Computed values

formula; symmetry; case; observed; functional; remark; result
melonite (nickel ditelluride); -; (11-20) surface, 5.8 Å film; -; DFT (r2SCAN); doubtful: it includes the strain energy of another functional's geometry; surface energy 0.60 J/m2
ScVSi2; No. 26; (010) surface, 5.0 Å film; -; DFT (LDA); -; theoretical band gap 0.00 eV
InB5N6; No. 8; -; -; rev-vdW-DF2; -; "lattice constant a 4.533 Å; lattice constant b 7.678 Å; lattice constant c 6.485 Å; β of the conventional cell 109.5 °"
MnFe2Al; Immm; under +0.75% of biaxial strain in the (100) plane ({110} on the underlying cubic axes); -; DFT (PBEsol); -; largest spin moment on one atom 2.105 μB
ordered BiI0.75Br0.25; No. 8; -; -; hybrid DFT (HSE06); doubtful: it includes the strain energy of another functional's geometry; energy of mixing from BiI and BiBr in the C2/m structure -0.159 meV/atom
ordered Hf0.5Ti0.5Si2; No. 12; (001) surface, 12.8 Å film; -; DFT (r2SCAN); -; density of states within about 0.2 eV of the Fermi level 0.306 states/eV per atom
ordered Si0.5Ge0.5; No. 156; (11-20) surface, 6.0 Å film, hydrogen-capped; Si0.5Ge0.5 (alloy, amorphous): optical gap = 1.43 eV (film, hydrogenated a-Si,Ge:H, about 50 at.% Ge, magnetron sputtered, Tauc plot); DFT (PBE); -; theoretical band gap 1.51 eV
delafossite silver aluminium oxide; No. 166; (11-20) surface, 4.4 Å film; -; DFT (PBE); -; theoretical smallest direct gap 1.479 eV
CsMn2P2; No. 139; -; -; DFT (LDA); -; net moment 0.69 μB/atom
Ta2PdS6; C2/m; sheet, 2 layers; -; DFT (LDA); -; density of states within about 0.2 eV of the Fermi level 0.152 states/eV per atom
LaTe3; Cmcm; -; -; DFT (LDA); -; energy of formation -1.11 eV/atom
corundum-type dititanium trioxide; -; (0001) surface, 6.9 Å film; -; CHGNet 0.3.0 (machine-learned potential); -; surface energy 0.76 J/m2
CuGaSSe; P3m1; As substituting for S, 11.1% As; -; BLYP; -; density of states within about 0.4 eV of the Fermi level 0.196 states/eV per atom
ordered Ge0.5Si2.5N4; No. 82; neutral hydrogen interstitial, 56-atom cell, from the pure elements; -; DFT (LDA); doubtful: it includes the strain energy of another functional's geometry; defect formation energy 2.36 eV
antifluorite dilithium selenide; -; (110) surface, 12.8 Å film; -; MS2; -; ionization energy 5.42 eV
HfPt3Se4Te4; P3; I substituting for Te (next to 3 Pt), 1 in 12; -; r2SCAN+D3(BJ); -; theoretical gap between filled and empty levels 0.000 eV
tetragonal molybdenum(IV) oxide; -; (001) surface, 4.8 Å film; -; DFT (PBE); -; theoretical band gap 0.00 eV
tetragonal perovskite potassium metaniobate; -; neutral potassium vacancy, 30-atom cell, from the pure elements; -; DFT (PBEsol); -; defect formation energy 4.55 eV
rutile titanium(IV) oxide; -; (100) surface, 9.2 Å film; TiO2 (rutile, P42/mnm): mean surface energy = 2.2 J/m² (calorimetry); DFT (PBE); doubtful: it includes the strain energy of another functional's geometry; surface energy 0.61 J/m2
Si3C; No. 160; -; -; DFT (r2SCAN); -; density of states within about 0.4 eV of the Fermi level 0.162 states/eV per atom
wurtzite MgTe; P63mc; Bi substituting for Te, under -0.5% of biaxial strain in the (0001) plane, 1 in 18; undoped MgTe (β, wurtzite, P63mc): band gap = 3.49 eV (direct); hybrid DFT (HSE06); -; "theoretical widest gap near the Fermi level 1.678 eV; theoretical gap between filled and empty levels 0.635 eV; net spin moment of the cell 1 μB; largest spin moment on one atom 0.325 μB"
hafnium chloronitride; -; niobium at the hafnium position in a sheet, 1 in 8; -; DFT (PBE); -; "lattice constant a 3.587 Å; height between the outermost atoms 6.192 Å; change in area per atom -0.034 %"
Hf2TeSe3; P-3m1; sheet, 2 layers; -; DFT (LDA); -; work function 5.30 eV
MgZn3S2Se2; P3m1; (11-20) surface, 10.0 Å film; -; r2SCAN+D3(BJ)-ATM; -; ionization energy 6.15 eV